DFT results

NiIrO4 [#109], (100) slab, O-terminated, with NiIrO2 beneath by DFT-r2SCAN => surface relaxation Δz of the outer O atoms (relative to the slab center, outward positive) 0.06 angstrom
FeRh4Si2 [R-3m], (0001) surface, ending in Rh over Si by DFT-r2SCAN => surface relaxation Δz of the outer Rh atoms (relative to the slab center, outward positive) -0.09 angstrom
CuAuSeS3 [#11], (10-2) slab, terminated by half a plane of Se2S4, with S beneath by DFT-r2SCAN => surface relaxation Δz of the outer S atoms (relative to the slab center, outward positive) 0.16 angstrom, surface relaxation Δz of the outer Se atoms (relative to the slab center, outward positive) 0.10 angstrom
Sr2LaPtO6 [#14], (010) slab, O-terminated, with O and Sr beneath by DFT-r2SCAN => surface relaxation Δz of the outer O atoms (relative to the slab center, outward positive) -0.48 angstrom
HoMgSn [#139], (001) slab, Ho-terminated, with Sn beneath by DFT-r2SCAN => surface relaxation Δz of the outer Ho atoms (relative to the slab center, outward positive) -0.12 angstrom
CuMg2GaS4 [I-42m], (001) surface, ending in half a plane of Mg over 2 S by DFT-r2SCAN => surface relaxation Δz of the outer Mg atoms (relative to the slab center, outward positive) -1.96 angstrom
AgAu3Zn2 [#65], (100) slab, AgAu3Zn2-terminated, with AgAu3Zn2 beneath by DFT-r2SCAN => surface relaxation Δz of the outer Zn atoms (relative to the slab center, outward positive) -0.06 angstrom, surface relaxation Δz of the outer Ag atoms (relative to the slab center, outward positive) 0.21 angstrom
HgInPSe [R3m], (11-20) surface, ending in HgInPSe over HgInPSe by r2SCAN+rVV10 => surface relaxation Δz of the outer Hg atoms (relative to the slab center, outward positive) -0.50 angstrom, surface relaxation Δz of the outer P atoms (relative to the slab center, outward positive) 0.21 angstrom, surface relaxation Δz of the outer In atoms (relative to the slab center, outward positive) -0.54 angstrom, surface relaxation Δz of the outer Se atoms (relative to the slab center, outward positive) 0.29 angstrom
MgHgS2 [#156], (11-20) slab, MgHgS2-terminated, with MgHgS2 beneath by DFT-r2SCAN => surface relaxation Δz of the outer Hg atoms (relative to the slab center, outward positive) -0.23 angstrom, surface relaxation Δz of the outer Mg atoms (relative to the slab center, outward positive) -0.57 angstrom
KY2CuS4 [#63], (001) slab, terminated by half a plane of KCuS, with S beneath by DFT-r2SCAN => surface relaxation Δz of the outer Cu atoms (relative to the slab center, outward positive) -0.24 angstrom, surface relaxation Δz of the outer S atoms (relative to the slab center, outward positive) 0.06 angstrom, surface relaxation Δz of the outer K atoms (relative to the slab center, outward positive) -0.32 angstrom
Ti2O3 [Immm], (011) surface, ending in O over Ti, O and Ti by r2SCAN+U => surface relaxation Δz of the outer O atoms (relative to the slab center, outward positive) -0.10 angstrom
Fe5(PO4)4 [#2], (01-1) slab, FeO-terminated, with O beneath by r2SCAN+U => surface relaxation Δz of the outer O atoms (relative to the slab center, outward positive) 0.13 angstrom, surface relaxation Δz of the outer Fe atoms (relative to the slab center, outward positive) -0.46 angstrom